At the r2SCAN+rVV10+SOC level, the neutral C vacancy (site 4 of 5) in WTaTi₃C₅ in R3m, no. 160 (vs. pure elements, 40 atoms/cell) (remark: doubtful: it includes the strain energy of another functional's geometry) shows a defect formation energy of 0.19 eV.

At the PBEsol level, the neutral Sb vacancy (site 2 of 2) in Ga₃PSb₂ in P3m1, no. 156 (vs. pure elements, 24 atoms/cell) shows a defect formation energy of 2.26 eV.

According to PBEsol, a neutral Ti vacancy (site 2 of 3) in ZrTi3Pt4Si4 in Pm (24-atom cell, from the pure elements) has a defect formation energy of 3.27 eV.

According to HSE06, a neutral Sc-on-Al antisite (site 2 of 2) in Sc3GaAl2N6 in Pm (24-atom cell, from the pure elements) (remark: doubtful: it includes the strain energy of another functional's geometry) has a defect formation energy of -1.60 eV.

At the PET-MAD-S 1.6+D3(BJ) (machine-learned potential) level, the neutral Sb vacancy (site 2 of 4) in AlGa₃Sb₄ in Pm, no. 6 (vs. pure elements, 32 atoms/cell) shows a defect formation energy of 3.43 eV.

At the r2SCAN level, the neutral Se vacancy (next to 1 Cd and 3 Hg) in Hg₆CdBeSe₈ in P4̄2m, no. 111 (vs. pure elements, 32 atoms/cell) (remark: doubtful: it includes the strain energy of another functional's geometry) shows a defect formation energy of 1.53 eV.

According to r2SCAN, a neutral Nb vacancy in AlNbO4 in C2/c (24-atom cell, from the pure elements) has a defect formation energy of 16.82 eV.

At the r2SCAN level, a neutral Sb-on-Al antisite defect (next to 4 Sb) in Al₄Ga₂AsSb₅ in C2, no. 5 (vs. pure elements, 36 atoms/cell) shows a defect formation energy of 2.19 eV.